{"formula": "tetragonal tungsten disilicide (001) surface", "sg": "I4/mmm", "case": "outer planes as cut: W/Si/Si/W at depths of 0.0/1.3/2.6/3.9 Å, axes: 3.2 × 3.2 × 7.9 Å", "experimental value": "WSi2 (I4/mmm): work function 4.62 eV", "xc": "r2SCAN+rVV10//rev-vdW-DF2", "remark": "not checked against measurements", "E_vac − E_F [eV]": 4.47}
{"formula": "aqueous [WF6]⁻ ion", "case": "geometry: octahedral, multiplicity: 2", "xc": "B3LYP-D4/C-PCM with no outer waters", "zero-point vibrational energy [kJ mol⁻¹]": 27.6, "harmonic wavenumber of the W–ligand breathing mode (symmetric stretch) [cm⁻¹]": 668, "coordination number of W": 6}
{"formula": "ferroelectric LN", "case": "Ti at the Li position (Ti_{Li})", "xc": "DD-RSH-CAM", "remark": "this method missed its lab check on levels", "emission FWHM at room temperature for hole capture in charge state +2 [eV]": 0.78}
{"formula": "AlN(0001) fully covered by NH2 and NH3 in a 3:1 ratio, one per top Al site", "case": "reaction N-H* + MoCp2H2 → N-MoH2(C5H5)* + CpH (MoCp2H2 = bis(cyclopentadienyl)dihydridomolybdenum), simulation cell cross-section 1.00 nm²", "xc": "r2SCAN+rVV10", "remark": "the polar slab has an unscreened field", "Bader charge of the reacting N atom at the transition state [e]": -1.51, "Bader charge of the reacting H atom at the transition state [e]": 0.09, "Bader charge of the reacting Mo atom at the transition state [e]": 1.42}
{"formula": "the gas-phase reaction SiHCl3 + HF → SiHFCl2 + HCl", "xc": "ωB97M-V//PBE0-D3(BJ)", "ΔH(298 K) of reaction [kJ mol⁻¹]": -49.2, "Gibbs energy change on reaction at 298 K and 1 bar [kJ mol⁻¹]": -52, "Gibbs energy change on reaction at 500 K and 1 bar [kJ mol⁻¹]": -54, "Gibbs energy change on reaction at 700 K and 1 bar [kJ mol⁻¹]": -56}
{"formula": "pristine, atomically flat bcc Mo(211)", "case": "slab supercell with a 146 Å² surface area per side", "xc": "LAK + Boltzmann transport", "remark": "the same calculation in r2SCAN missed its lab check", "1 - p (0 for a specular surface)": 0.364, "one surface's contribution to (ρ − ρ_0)d in a thick film, averaged over all current directions [μΩ cm nm]": 4.32, "thickness-normalised excess resistivity Δρ·d for one surface of a thick film, current in the [1-1-1] direction [μΩ cm nm]": 3.60, "thickness-normalised excess resistivity Δρ·d for one surface of a thick film, current in the [01-1] direction [μΩ cm nm]": 5.03, "diffuse scattering fraction 1 - p before relaxation (0 for specular scattering)": 0.396, "(ρ_film − ρ_0)·t/2 for a thick film with two identical, totally diffuse surfaces [μΩ cm nm]": 11.86}
{"formula": "Si(100)-(2×1), with one H on each dimer atom", "case": "etch step (*Si)SiF3 + H2O2(g) → *Si(OH) + SiF3(OH)(g) (H2O2 breaking the last Si-Si back bond; once the site has reacted with 2 HF), 1.18 nm² cell", "xc": "r2SCAN+rVV10", "remark": "not checked against measurements", "adsorption energy before reaction (negative if bound) [eV]": -0.36, "reaction energy at infinite separation of both reactants and products [eV]": -5.19}
{"formula": "dried a-SiO2 substrate with strained Si exposed at the surface and free OH at 1.4 groups/nm²", "case": "reaction Ru(tmm)(CO)3 → Ru(tmm)(CO)2* + CO (Ru(tmm)(CO)3 = tricarbonyl(trimethylenemethane)ruthenium), surface cell area 1.45 nm², p = 10 Pa", "xc": "transition-state theory on ωB97M-V//r2SCAN+rVV10", "remark": "r2SCAN+rVV10 missed its lab check on sticking probabilities; a lower path may exist; one patch of a glass that a learned potential made; the slab has a lower form; with estimated vibrations", "log10 of the net rate per site in s⁻¹ at 150 °C, ignoring competing reactions": -13.2, "log10 of the net rate per site in s⁻¹ at 250 °C, ignoring competing reactions": -10.9, "log10 of the net rate per site in s⁻¹ at 350 °C, ignoring competing reactions": -9.3, "log10 of the net rate per site in s⁻¹ at 450 °C, ignoring competing reactions": -8.1}
{"formula": "SiH* → H* + Si* on O-precovered Ru(0001) (11.8 O/nm²)", "case": "cell cross-section 1.02 nm^2", "xc": "optB88-vdW//rev-vdW-DF2", "remark": "the same calculation in rev-vdW-DF2 missed its lab check on clean surfaces' barriers; the barrier may be too high, as the path starts above the reactants' lowest state", "barrier height from the adsorbed reactant to the transition state [eV]": 0.64, "reverse activation energy relative to the separately adsorbed products [eV]": 0.21, "ΔE_TS relative to the clean surface (gas-phase reference for both) [eV]": 1.49}
{"formula": "tetragonal Al2Mg", "sg": "I4_1/amd", "case": "structure optimized with r2SCAN", "xc": "r2SCAN", "⟨v_F⟩ [×10⁵ m/s]": 12.2}
{"formula": "Si–N bond cleavage by aqueous H2PO4⁻ in the silicon nitride cluster model Si(OH)3-N(SiH3)2", "case": "microsolvated by 3 extra waters, 1 mol/L etchant, associative route", "xc": "LC-ωPBE-D3(BJ)/SMD//B3LYP-D4", "remark": "this method missed its lab check; the change with temperature is unreliable; ωB97M-V's Si-N barriers are far below those from measured etch rates", "log10 of the reaction rate per bond in 1/s from the Eyring equation at 80 °C with 1 M etchant": 2.2, "log10 of the reaction rate per bond in 1/s from the Eyring equation at 160 °C with 1 M etchant": 2.2}
{"formula": "AlCl4 adsorbate on γ-phase TiAl(110) with Al termination", "xc": "r2SCAN+rVV10//rev-vdW-DF2", "remark": "the same calculation in rev-vdW-DF2 missed its lab check; the slab's lower magnetic state isn't used", "E_f [reference phases: Al(s), HCl(g), H2(g)] [eV]": -6.35}
{"formula": "interstitial H in amorphous In-Ga-Zn oxide (In:Ga:Zn = 3:2:1)", "case": "174-atom sample no. 4, Fermi level at the conduction band minimum, against ½H2", "xc": "HSE06", "remark": "a learned potential made the glass; not checked against measurements", "E_form (q = +1, most stable site) [eV]": -1.31, "formation energy at the most stable site in charge state -1 (hydride only at charge -1) [eV]": 0.81, "minimum E_form over sites (q = -1, hydroxyl next to 2 trapped electrons) [eV]": 0.22}
{"formula": "Ta(CH3O) adsorbed on the N-terminated (10-11) surface of ε-TaN", "xc": "rev-vdW-DF2", "shortest Ta-N distance (adsorbate Ta, surface N) [Å]": 2.02, "shortest Ta-Ta bond length at the adsorbate/surface interface [Å]": 2.87, "r(C–H) within the adsorbate [Å]": 1.10, "r(Ta–O) within the adsorbate [Å]": 1.88, "r(C–O) within the adsorbate [Å]": 1.41}
{"formula": "reaction Zn(N(CH3)2)(C2H5)* → Zn(N(CH3)2)* + C2H5* on W(110)", "xc": "optB88-vdW//rev-vdW-DF2", "remark": "the same calculation in rev-vdW-DF2 missed its lab check", "barrier height from the adsorbed reactant to the transition state [eV]": 0.38, "transition-state energy referenced to the vapor-phase reactant [eV]": -2.44}
{"formula": "cubic ruthenium aluminide", "sg": "Pm-3m", "case": "Mn substituting for Al at the unstable stacking fault for [001] slip on the (110) plane", "xc": "RPBE on r2SCAN geometries", "remark": "not checked against measurements; the reference site may not be converged; the straight path's top, though a path that relaxes sideways is lower", "ΔE_seg (site adjacent to the fault plane, nearest position, negative = segregation favored) [eV]": 0.646, "minimum segregation energy among sites near the fault, negative if attractive [eV]": -0.004}
{"formula": "one F atom replacing one O atom in amorphous In-Zn oxide (In:Zn atomic ratio 1:1)", "case": "where the host O had one 1.93 Å bond to Zn and three bonds to In of 2.11, 2.13 and 2.62 Å", "xc": "HISS", "remark": "a learned potential made the glass; not checked against measurements; one site in one model", "ΔE_rxn of O vacancy filling (½F2 reference, charge 0 → +1, E_F = E_C, negative when favored) [eV]": -4.50, "ΔE_rxn of O vacancy filling (½F2 reference, charge +2 → +1, E_F = E_C, negative when favored) [eV]": -5.12}
{"formula": "low-density a-InGaZnO4 model with ρ = 5.53 g·cm⁻³", "case": "O atom (neighbours Ga at 1.83 Å (which has 4 O), Zn at 1.93 Å (4 O), Zn at 1.94 Å (4 O); 2.43 Å from the defect) at interstitial H (charge -1; as H on metal; nearest metals Ga at 1.6 Å, In at 2.5 Å, In at 2.5 Å, Zn at 2.6 Å and Ga at 2.6 Å)", "xc": "r2SCAN", "remark": "such values missed their lab check; a learned potential made the glass; usually not the lowest form at this charge; the sign means little, as η is near 1", "¹⁷O quadrupolar coupling constant C_Q [MHz]": -4.46, "asymmetry parameter η of the electric field gradient tensor": 0.90}
{"formula": "tetragonal ZrO2 in P42/nmc with Al at 12.5% and Ge at 6.25% of the cation sites and O vacancies at 3.12% of the O sites for charge neutrality", "case": "zero external stress, random alloy modelled by one Zr26Al4Ge2O62 SQS", "xc": "LDA", "remark": "not checked against measurements; the tetragonal cell is distorted, and is tetragonal only on average", "direction-averaged optical permittivity": 5.15}
{"formula": "a-Si3N4 slab terminated by NH2 (4.3 nm⁻²) and NH (4.3 nm⁻²)", "case": "dimethylbis(methylcyclopentadienyl)hafnium adsorbed on a full inhibitor layer of acetic acid (bound by AcOH + NH2* → C2H3O2* + NH3; 4.3 per nm²), simulation cell cross-section 1.16 nm²", "xc": "transition-state theory on optB88-vdW//r2SCAN+rVV10", "remark": "not checked against measurements; one patch of a glass that a learned potential made; the slab has a lower form; with estimated vibrations", "Arrhenius desorption activation energy of the intact molecule at 250 °C [eV]": 1.10, "log10 k_des (k_des in s⁻¹) for desorption of the intact molecule at 150 °C": 5.3, "log10 k_des (k_des in s⁻¹) for desorption of the intact molecule at 250 °C": 7.8, "log10 k_des (k_des in s⁻¹) for desorption of the intact molecule at 350 °C": 9.5}
{"formula": "GeO2(110) (rutile, fluorinated, 5.6 terminal F nm⁻² + 5.6 bridging F nm⁻²)", "case": "surface F atom (bonded to Ge; level with the surface's top heavy atom; one of 6 alike)", "xc": "r2SCAN+rVV10", "fluorine–germanium bond length [Å]": 1.72}
{"formula": "cyclo[C(CH2CH3)(O)CHCHCHCH]* → EtCp* + O* on Rh(211)", "xc": "optB88-vdW//rev-vdW-DF2", "remark": "the same calculation in rev-vdW-DF2 missed its lab check", "barrier height from the adsorbed reactant to the transition state [eV]": 0.41}
{"formula": "complexation equilibrium [Fe(H2O)6]²⁺ + C4H4O6²⁻ ⇌ [Fe(C4H4O6)(H2O)3] + 3 H2O in water", "case": "ligand, in any protonation state: L-tartrate", "xc": "ωB97M-V/SMD//B3LYP-D4 with 12 explicit outer waters", "remark": "this method missed its lab check; the method's mean absolute error on like measurements is 1.8 log units", "log K for binding at 25 °C": 6.0, "standard reaction free energy ΔG° at 25 °C [kJ mol⁻¹]": -34.1}
{"formula": "monoclinic (P21/c) HfO2", "case": "clamped to the polar phase's (111) plane at -1% biaxial strain, in its own lowest orientation", "xc": "PBEsol", "remark": "not checked against measurements; the monoclinic phase is strongly distorted", "tr(ε^S)/3 (static, relative)": 21.8, "clamped out-of-plane static permittivity, long axis ≈55° and twofold axis ≈55° from the film normal, normal within its acute angle": 20.3, "direction-averaged optical permittivity": 4.94, "smallest eigenvalue of the static ε_r tensor at zero strain change": 15.3, "intermediate principal static dielectric constant (strain-clamped)": 21.3, "largest principal static ε_r at constant strain": 28.8}
{"formula": "[Pt(H2O)4]^2+ + C3H4N2 <=> [Pt(C3H4N2)(H2O)3]^2+ + H2O (aqueous)", "case": "ligand, in any protonation state: imidazole", "xc": "r2SCAN-D4/SMD//B3LYP-D4 with no outer waters", "remark": "the same calculation in ωB97M-V/SMD missed its lab check; the method's mean absolute error on like measurements is 8.8 log units", "log K for binding at 25 °C": 16.4}
{"formula": "bare Cu(110)", "case": "reaction Hf(NMe2)4 → Hf(NMe2)3* + NMe2* (Hf(NMe2)4 = tetrakis(dimethylamido)hafnium) at a full inhibitor layer of butanethiol (bound by BuSH → C4H9S* + ½ H2; 5.6 per nm²), less one molecule per cell,, 1.08 nm² cell, gas at 10 Pa", "xc": "transition-state theory on rev-vdW-DF2//r2SCAN+rVV10", "remark": "not checked against measurements; a surface atom is drawn up, over an unknown barrier; from a constrained structure, not a true saddle; the inhibitors move aside, over an unknown barrier; with estimated vibrations", "log10(k/s⁻¹) from the adsorbed state at 250 °C": -25.8}
{"formula": "SiFI3* ⟶ SiFI2* + I* at the Ni-terminated (100) facet of δ-phase Ni2Si (lattice constants b < a < c)", "xc": "harmonic transition-state theory on r2SCAN+rVV10//rev-vdW-DF2", "remark": "the same calculation in rev-vdW-DF2 missed its lab check on barriers", "log10 k_fwd (s⁻¹) at 200 °C": 10.2, "log10 k_fwd (s⁻¹) at 300 °C": 10.8, "log10 k_fwd (s⁻¹) at 400 °C": 11.1, "log₁₀(k_−1/s⁻¹), reverse step, per site with θ = 1 for each reacting adsorbate, T = 300 °C": -9.3, "log10 of the fraction of gas-phase collisions with the surface that lead to reaction at 300 °C": 0.0}
{"formula": "cubic gold", "sg": "Fm-3m", "case": "O at an interstitial site (O_{i}), at 1 bar O2, assuming no compound formation", "xc": "PBEsol on rescaled r2SCAN geometries", "remark": "the same calculation in r2SCAN missed its lab check on heats of solution", "log₁₀ solubility of O (O/host atomic ratio) at 100 °C": -22.4, "log₁₀ solubility of O (O/host atomic ratio) at 400 °C": -14.3, "log₁₀ solubility of O (O/host atomic ratio) at 800 °C": -10.5}
{"formula": "interstitial C at the C54-TiSi2(001)/Ti-terminated TiN(111) coincidence interface", "case": "one solute atom per 1.38 nm², matched at 7:19 surface cells, rotated by 4.2°, TiN strained by -3.1% and -3.6%, with a the shortest axis and c the longest", "xc": "r2SCAN", "remark": "not checked against measurements; an idealized interface, with no sites tried inside the TiN; may not be fully relaxed; the host has moments that may be an artifact; the interface was relaxed in a higher electronic state; the conductor would break within itself first", "ΔE_FS of an interstitial solute, bulk TiSi2 site to TiN fracture surface (negative if bound) [eV]": -1.94}
{"formula": "gaseous CH2FBr", "case": "name: bromofluoromethane", "xc": "ωB97M-V//ωB97X-D3(BJ)", "remark": "not checked against measurements; spin-contaminated", "anion vertical detachment energy (anion consists of loosely bound fragments) [eV]": 3.54}
{"formula": "a-InZnO (In:Zn = 1:2)", "case": "Zn atom (bonded to 4 O and 1 H; to 4 O without the defect; 1.84 Å from the defect) at interstitial H (charge -1; as H on metal; nearest metals Zn at 1.6 Å, Zn at 1.8 Å, Zn at 2.3 Å, Zn at 3.1 Å and In at 3.3 Å)", "xc": "HSE06 on r2SCAN geometries", "remark": "such values missed their lab check; a learned potential made the glass; usually not the lowest form at this charge; includes a lasting rearrangement of the glass", "⁶⁷Zn quadrupolar coupling constant C_Q [MHz]": 20.4}
{"formula": "one Mo interstitial in carbon-doped oxide (SiCOH) with one in four bridges being CH2", "case": "charge state q = 0, arithmetic mean over cells", "xc": "PBEsol on r2SCAN geometries", "remark": "not checked against measurements; the glass is a bond-switching model; an electronic state is unsure; a lower path may be missing", "E_m for migration 10 Å away from the lowest-energy site [eV]": 3.10}